Simulation summary

compound  symmetry  system  method  density of states within about 0.4 eV of the Fermi energy [states/eV per atom]
MgAgZn2Se4  I-42m  Cu substituting for Zn, 1 in 8  HSE06  0.478
tetragonal Ca₂Pt₇GaP₃  I4̄m2  neutral interstitial oxygen atom, supercell of 26 atoms  r2SCAN-L  0.339
orthorhombic TiTaAl₄  Cmcm  -  SCAN+rVV10  0.423
CsCl-type TiRu  -  nickel-on-ruthenium substitution, sublattice concentration 1/16  r²SCAN  0.377
rhombohedral CaInB₂O₆  R3̄  -  MS0  0.420
orthorhombic Si₃C₄  Imm2  -  GFN1-xTB (tight binding)  0.097
monoclinic ordered Sn₀.₆Si₀.₄  Cm  -  HSE06  0.074
orthorhombic Cu₂AlTeSe₂  Cmc2₁  -  HSE06  0.444